Computed values

Compound & Space group & System & Method & Remark & σn (direct multiphonon, 300 K, q = 0) [cm²] & σn (direct multiphonon, 150 K, q = 0) [cm²] & σn (direct multiphonon, 450 K, q = 0) [cm²] & Electron capture coefficient Cn at room temperature by direct multiphonon capture, initial charge state 0 [cm³/s] & Thermal activation energy of σn near 300 K, electron capture at q = 0 [eV] \\
\hline
quartz (SiO2) & P3_221, No. 154 & pair made of Si-site Mg and a missing O atom (Mg_Si–V_O), μ_tot(q = 0) = 0 μB, μ_tot(q = -1) = 1 μB, q = -1 in a metastable atomic configuration & HSE06 + one-dimensional multiphonon theory & one vibration describes it poorly; from an extrapolated curve; such values missed their lab check badly, and real capture can be far faster & 6.1e-18 & 6.6e-20 & 4e-17 & 1e-10 & 0.14 \\